{"formula": "NaPd2AlO6", "sg": "Cmcm, No. 63", "xc": "r2SCAN+rVV10", "heat of formation [eV per atom]": -1.47}
{"formula": "ordered KTa0.5Nb0.5O3", "sg": "R3m, No. 160", "xc": "r2SCAN meta-GGA", "heat of formation [eV per atom]": -2.85}
{"formula": "Pb2ZnTeO6", "sg": "Fm-3m, No. 225", "xc": "r2SCAN meta-GGA", "heat of formation [eV per atom]": -1.29}
{"formula": "RbBiF6", "sg": "Fm-3m, No. 225", "xc": "r2SCAN meta-GGA", "heat of formation [eV per atom]": -2.37}
{"formula": "Sb2O3", "sg": "Cmc2_1, No. 36", "xc": "r2SCAN+rVV10", "heat of formation [eV per atom]": -1.43, "experimental value": "Sb4O6 (cubic, Fd-3m): formation enthalpy = -1440 kJ/mol (single crystal, 298 K)"}
{"formula": "pyrite-type RhTe2", "xc": "r2SCAN+rVV10", "heat of formation [eV per atom]": -0.46}
{"formula": "Pt2CdZn", "sg": "P4/mmm", "xc": "r2SCAN meta-GGA", "heat of formation [eV per atom]": -0.46}
{"formula": "ScNiP", "sg": "Pnma, No. 62", "xc": "r2SCAN meta-GGA", "heat of formation [eV per atom]": -1.28}